Task: estimate the rMS-RPBEl result for Ni$_3$Co$_3$PtMn (Amm2).
Answer: density of states within about 0.2 eV of the Fermi level 0.810 states/eV per atom, spin polarisation near the Fermi level -41.13 % and largest spin moment on one atom 3.396 μB

Task: estimate the DFT-LDA result for Al$_3$Co$_2$ (I4/mmm).
Answer: formation energy -0.5 eV per atom

Task: estimate the TPSS result for PtRu$_2$W (Amm2).
Answer: density of states within about 0.2 eV of the Fermi level 0.765 states/eV per atom

Q: What does PBEsol+DMFT give for NiCoFe$_2$Mn (Fmm2) (uniaxial strain ε = +1% along [010])?
A: The largest lasting moment of a d shell in the paramagnet is 1.756 μB and the largest instantaneous moment of a d shell is 2.436 μB.